DFT results

When ZnGa2S4 [P-3m1] is calculated with HSE06+D3, the electron effective mass is 0.26 m_0.
We ran SevenNet-l3i5 (machine-learned potential) on CaBiF6 [P-3] (remark: doubtful) and found that its mean atomic volume is 23 Å³/atom.
When Fe6PtPdIr2 [P4mm] is calculated with DFT (r2SCAN) (remark: not the ground state; doubtful: it relaxed to a cell whose proportions differ from the given one's by over 8%), the D(E) averaged from about 0.2 eV below to about 0.2 eV above EF is 0.543 states/eV per atom, the spin polarization near the Fermi level is -48.93 % and the maximum spin magnetic moment on a single atom is 3.402 Bohr magnetons.
When SnGeO3 [Cmcm] is calculated with TM, the directionally averaged hole effective mass (harmonic mean) is 0.669 m_0.
When Ni3Cu [Pmmn] is calculated with PBEsol+DMFT, the largest long-lived d-shell local moment in the paramagnetic state is 0.319 Bohr magnetons, the largest instantaneous d-shell moment m_inst is 1.021 Bohr magnetons and the quasiparticle mass enhancement factor m*/mb is 2.283.
When Pb3In2O5Se [P4/mmm] is calculated with WC (remark: doubtful: the gap is so narrow that the bands may be crossed or inverted), the calculated band gap is 0.0 eV.
We ran SevenNet-l3i5 (machine-learned potential) on Ag3HfH7 [Fmm2] (remark: doubtful: it relaxed to a cell whose proportions differ from the given one's by over 8%; without LO-TO splitting) and found that its highest optical phonon frequency at Γ is 1650 1/cm.
When SiGe [P6_3mc] is calculated with hybrid DFT (HSE06), the θD^el is 480.2 K.
When Cu2Bi2HfO4SeS [Cmcm] is calculated with DFT (r2SCAN) (remark: doubtful), the directionally averaged hole effective mass (harmonic mean) is 0.782 m_0.
We ran SCAN+rVV10 on MnHgTe2 [R-3m] (spins up-up-down-down) and found that its D(E) averaged from about 0.4 eV below to about 0.4 eV above EF is 0.442 states/eV per atom and its maximum spin magnetic moment on a single atom is 3.543 Bohr magnetons.
When SnPtS4 [P2/c] is calculated with hybrid DFT (HSE06), the calculated band gap is 1.9 eV.
When Te4As3PO2 [Cm] is calculated with rVV10, the average distance from the O site to its 6 nearest neighbors is 2.549 Å.
We ran HSEsol on C2H4N4 [P2_1/c] (under 1 GPa) and found that its electron effective mass is 1.22 m_0.
We ran DFT (r2SCAN) on scotlandite (lead(II) sulfite) (sheared by +1.2% between the [010] and [100] axes) and found that its nearest-neighbor distance averaged over all atoms is 1.741 Å, its distance from sulfur to the closest atom in its first coordination shell is 1.530 Å and its distance from S to its farthest first-shell neighbor is 1.540 Å.
We ran DFT (PBEsol) on Sr2Ti2Sb2OF2 [I4/mmm] (+1% (001) biaxial strain) and found that its mean atomic volume is 19 Å³/atom.
We ran PBEsol+SOC on hexagonal molybdenum phosphide (+2% (11-20) biaxial strain) and found that its D(E) averaged from about 0.2 eV below to about 0.2 eV above EF is 0.398 states/eV per atom, its Fermi velocity averaged over the Fermi surface is 6.137 10⁵ m/s, its ΔE vs. the undeformed cell is 16.83 meV/atom and its average in-plane normal stress (+ tensile, − compressive) is 9.277 GPa.